{"formula": "intermediate in the gas-phase formation of MoH2(CH2CHCHCH2)2 from Mo(CH2CHCHCH2)2 and H2 via oxidative addition", "case": "total spin 1, having the pre-existing bonds as well as the new ones", "xc": "ωB97M-V//ωB97X-D3(BJ)", "remark": "not checked against measurements", "enthalpy at 298 K relative to the separated reactants [kJ/mol]": -12.2}
{"formula": "encounter complex of NiCl2 and CH3OH en route to the oxidative-addition product NiH(CH3O)Cl2 in the gas phase", "case": "S = 1", "xc": "PBE0-D3(BJ)//ωB97X-D3(BJ)", "remark": "not checked against measurements", "enthalpy at 298 K relative to the separated reactants [kJ/mol]": -90.3}
{"formula": "pre-reaction complex of the gas-phase protolysis SnCl2 + PH3 → Sn(PH2)Cl + HCl", "case": "S = 0", "xc": "PW6B95-D3(BJ)//ωB97X-D3(BJ)", "remark": "not checked against measurements", "enthalpy at 298 K relative to the separated reactants [kJ/mol]": -41.4}
{"formula": "reactant complex of the gas-phase abstraction Sc(Me-amd)Cp2 + H → Sc(CH3NC(CH2)NCH3)Cp2 + H2", "case": "doublet; Me-amd: N,N'-dimethylacetamidinate", "xc": "r²SCAN-D4//ωB97X-D3(BJ)", "remark": "not checked against measurements", "enthalpy at 298 K relative to the separated reactants [kJ/mol]": 0.0}
{"formula": "the reactant complex of the gas-phase protolysis RuOF4 + CH3CH(CH3)OH → RuO(CH3CH(CH3)O)F3 + HF", "case": "singlet", "xc": "PW6B95-D3(BJ)//ωB97X-D3(BJ)", "remark": "not checked against measurements", "enthalpy at 298 K relative to the separated reactants [kJ/mol]": -61.7}
{"formula": "reactant complex of the gas-phase protolysis Ir(acac)(cod) + (CH3)2NNH2 → Ir(CH3N(CH3)NH)(cod) + Hacac", "case": "singlet; Hacac: acetylacetone (enol), acac: acetylacetonate, cod: 1,5-cyclooctadiene", "xc": "ωB97M-V//ωB97X-D3(BJ)", "remark": "not checked against measurements", "enthalpy at 298 K relative to the separated reactants [kJ/mol]": -28.6}
{"formula": "entrance-channel complex of the gas-phase WH2F4 + BH3 → WH3F3 + BH2F exchange reaction", "case": "S = 0", "xc": "PW6B95-D3(BJ)//ωB97X-D3(BJ)", "remark": "not checked against measurements", "enthalpy at 298 K relative to the separated reactants [kJ/mol]": -111.1}
{"formula": "ligand-transfer intermediate in the gas-phase reaction IrCl3 + AlI3 → IrCl2I + AlClI2", "case": "total spin 1, having the pre-existing bonds as well as the new ones", "xc": "PBE0-D3(BJ)//ωB97X-D3(BJ)", "remark": "not checked against measurements; strong spin-orbit coupling is left out", "enthalpy at 298 K relative to the separated reactants [kJ/mol]": -191.5}
{"formula": "reactant complex of the gas-phase ligand exchange Cu(P(CH3)3)(acac) + AlCl3 → Cu(P(CH3)3)Cl + Al(acac)Cl2", "case": "singlet; acac: acetylacetonate", "xc": "r²SCAN-D4//ωB97X-D3(BJ)", "remark": "not checked against measurements", "enthalpy at 298 K relative to the separated reactants [kJ/mol]": -203.0}
{"formula": "an intermediate of the gas-phase ligand exchange ScCl3 + BBr3 → ScBrCl2 + BBr2Cl", "case": "singlet, with both the old and the new bonds, off the path", "xc": "PBE0-D3(BJ)//ωB97X-D3(BJ)", "remark": "not checked against measurements", "enthalpy at 298 K relative to the separated reactants [kJ/mol]": -76.7}
{"formula": "reactant complex of the gas-phase insertion MoHCp(CO)3 + SiF2 → Mo(SiHF2)Cp(CO)3", "case": "S = 0", "xc": "PW6B95-D3(BJ)//ωB97X-D3(BJ)", "remark": "not checked against measurements", "enthalpy at 298 K relative to the separated reactants [kJ/mol]": -31.7}
{"formula": "intermediate in the insertion reaction WF6 + GeH2 → W(GeH2F)F5 in the gas phase", "case": "spin multiplicity 1, containing both the breaking and the forming bonds", "xc": "ωB97M-V//ωB97X-D3(BJ)", "remark": "not checked against measurements", "enthalpy at 298 K relative to the separated reactants [kJ/mol]": -52.7}